According to DFT (r2SCAN), K2LaNpO6 in Fm-3m, #225 has a computed energy band gap of 1.39 eV. At the DFT (r2SCAN) level, MgZr2Ta in Cmmm, #65 (remark: elastically unstable) shows a stiffness coefficient c11 of 94.3 GPa, a stiffness coefficient c12 of 71.6 GPa, a stiffness coefficient c13 of 64.2 GPa, a stiffness coefficient c22 of 150 GPa, a stiffness coefficient c23 of 39.5 GPa and a stiffness coefficient c33 of 158 GPa. At the r2SCAN+rVV10 level, Rb2Cu2NpTe4 in C2/m, #12 shows an E(VB) − E(VB−1) in the spin channel of the valence-band maximum of 0.27 eV. According to DFT (r2SCAN), LuCu6O8I in Fm-3m, #225 has a Lu 5d projected DOS at the Fermi level (states/eV per Lu atom) of 0.007, a Lu 4f projected DOS at the Fermi level (states/eV per Lu atom) of 0.005, a Cu 3d projected DOS at the Fermi level (states/eV per Cu atom) of 0.22, an I 5p projected DOS at the Fermi level (states/eV per I atom) of 0.032 and an O 2p projected DOS at the Fermi level (states/eV per O atom) of 0.24. At the r2SCAN+rVV10 level, BaCuCrTe3 in Cmcm, #63 shows a DOS(EF) (with SOC) of 0.17 per eV per atom. At the DFT (r2SCAN) level, VCr4Ga in C2/m, #12 shows a magnitude of CQ(Ga) of 14.5 MHz and a Ga NQR frequency ν_NQR (highest line) of 7.62 MHz. At the DFT (r2SCAN) level, Li3Pd2Sn in Fddd, #70 shows an interband part of Im ε(ω) at a photon energy of 0.5 eV of 48, an interband part of Im ε(ω) at a photon energy of 0.75 eV of 34, an interband part of Im ε(ω) at a photon energy of 1 eV of 29, an interband part of Im ε(ω) at a photon energy of 1.25 eV of 20, an interband part of Im ε(ω) at a photon energy of 1.5 eV of 13 and an interband part of Im ε(ω) at a photon energy of 2 eV of 13. According to r2SCAN+rVV10, MnTa2Te6 in C2/m, #12 has a formation energy from the elements of -0.40 eV/atom. According to r2SCAN+rVV10, CmBr4 in P-1, #2 has a m*_DOS,h of 6.9 mₑ, a NV (300 K) of 4.5e+20 cm^-3 and an E(VB) − E(VB−1) in the spin channel of the valence-band maximum of 0.03 eV. At the DFT (r2SCAN) level, Pt2Zn2Ga in P-3m1, #164 shows a mean Bader effective charge QB of Pt of -0.97 e, a mean Bader effective charge QB of Zn of 0.57 e and a mean Bader effective charge QB of Ga of 0.81 e. At the DFT (r2SCAN) level, ZnSO4 in I-4, #82 shows a computed Eg^dir of 5.91 eV. According to hybrid DFT (HSE06), K2BeSi4O10 in P21/c has a computed energy band gap of 6.57 eV. At the r2SCAN+rVV10 level, RbNaI2 in R-3m shows a mean Bader effective charge QB of Rb of 0.81 e, a mean Bader effective charge QB of Na of 0.87 e and a mean Bader effective charge QB of I of -0.84 e. At the r2SCAN+rVV10 level, La4PSeS2 in P2/m, #10 shows a La 5d projected DOS at the Fermi level (states/eV per La atom) of 0.65, a La 4f projected DOS at the Fermi level (states/eV per La atom) of 0.14, a P 3p projected DOS at the Fermi level (states/eV per P atom) of 0.074, a Se 4p projected DOS at the Fermi level (states/eV per Se atom) of 0.063 and a S 3p projected DOS at the Fermi level (states/eV per S atom) of 0.054. According to hybrid DFT (HSE06), BaWN3 in P2 has a computed Eg^dir of 2.10 eV, a computed band gap in the presence of spin-orbit coupling of 1.75 eV and a computed minimum direct band gap with spin-orbit coupling of 2.11 eV. At the DFT (r2SCAN) level, Au3In2Ga2 in C2/m, #12 shows a principal EFG component Vzz at the In site of 15.8 ×10²¹ V/m², an electric field gradient asymmetry η at the indium nucleus of 0.25, a magnitude of CQ(In) of 296 MHz, an In NQR frequency ν_NQR (highest line) of 49.0 MHz, a principal EFG component Vzz at the Ga site of -7.14 ×10²¹ V/m² and an electric field gradient asymmetry η at the gallium nucleus of 0.24. According to DFT (r2SCAN), Hf2ZnAl3 in P6_3/mmc, #194 has an interband part of Im ε(ω) at a photon energy of 0.5 eV of 45, an interband part of Im ε(ω) at a photon energy of 0.75 eV of 47, an interband part of Im ε(ω) at a photon energy of 1 eV of 30, an interband part of Im ε(ω) at a photon energy of 1.25 eV of 34, an interband part of Im ε(ω) at a photon energy of 1.5 eV of 32 and an interband part of Im ε(ω) at a photon energy of 2 eV of 24. At the DFT (r2SCAN) level, Nb6CoGa2 in P-62m (remark: metallic, and in good metals electrons carry most of the heat) shows a bulk modulus divided by modulus of rigidity of 2.18, a compressional wave velocity of 5.98 km s⁻¹, a S-wave velocity VS of 3.19 km s⁻¹, a Debye sound velocity vD of 3.57 km s⁻¹, a Debye temperature (ΘD) of 416 K and an amorphous limit of the lattice thermal conductivity of 1.1 W m-1 K-1. According to hybrid DFT (HSE06), (NH4)2Zn5(HPO3)6·4H2O in P-1, #2 has a computed energy band gap of 7.22 eV. According to DFT (r2SCAN), Mg2Ag9Sn in P4/mmm has a reflectivity (450 nm) of 61 %, a reflectivity (550 nm) of 74 %, a reflectivity (633 nm) of 82 % and a reflectivity (650 nm) of 84 %. At the r2SCAN+U level, NiPt3O6 in Cmmm, #65 shows a TN of 12 K, a mean-field ordering temperature of 17 K, a Curie–Weiss θ of -14 K, a bandwidth of spin-wave excitations of 5.6 meV, a maximum spin wave speed c_max of 2.4 km s⁻¹ and a minimum spin-wave velocity of 1.1 km s⁻¹. According to r2SCAN+rVV10, K2NaSb in P6_3/mmc, #194 has a CBM effective mass of 0.17 mₑ. According to DFT (r2SCAN), Sc3CoAl5 in Amm2 has a volume of 17.6 Å^3/atom. At the r2SCAN+rVV10 level, C14H17NO3S in P2_1, #4 shows a principal EFG component Vzz at the N site of 2.34 ×10²¹ V/m², an electric field gradient asymmetry η at the nitrogen nucleus of 0.09, a magnitude of CQ(N) of 1.16 MHz, a N NQR frequency ν_NQR (highest line) of 0.893 MHz, a principal EFG component Vzz at the S site of 1.57 ×10²¹ V/m² and an electric field gradient asymmetry η at the sulfur nucleus of 0.49.